formula; symmetry; system; method; remark; result
Cd2SiS4; I-42m; (101) surface; DFT (r2SCAN); -; ionization potential 6.6 eV
orthorhombic strontium diazide; Fddd; -; a fit to the RPA's screening (on r2SCAN's bands); -; inverse range of the screening 1.34 Å⁻¹
LaAuCd; P-62m; -; DFT (r2SCAN); -; formation energy -0.7 eV/atom
monoclinic Na₅NbO₅; C2/c; -; DFT (r2SCAN); -; magnetic moment 0.0 μB/atom
Gd6C3Cl5; C2/m; -; DFT (r2SCAN); the magnetic order is undecided; magnetic moment 0.0 μB/atom
Ag2NiF6; P42/mnm; (110) surface; DFT (r2SCAN); -; surface energy 0.5 J/m2
tetragonal ScTaPt₆; P4/mmm; -; DFT (r2SCAN); -; formation energy -1.0 eV/atom
Mn3Ga2Al; Cmmm; -; DFT (r2SCAN); -; computed band gap 0.0 eV